## solution-phase reaction H2O + Si(OH)3(SiH2SiH3) → Si(OH)4 + Si2H6 (solvent: water), 1 mol dm⁻³ in pure water, undissociated forms, no explicit solvent
PBE0-D3(BJ)/SMD//B3LYP-D4 results
remark: checked against only a few measurements
reaction free energy at 25 °C: -107.1 kJ/mol